{"formula": "orthorhombic Sc15IrMo8O48", "sg": "Fmm2, no. 42", "xc": "r²SCAN", "enthalpy of formation [eV atom⁻¹]": -2.95}
{"formula": "Pb4Sb2Te2S5", "sg": "R-3m", "xc": "r²SCAN+rVV10", "atomic volume [Å3/atom]": 27.6}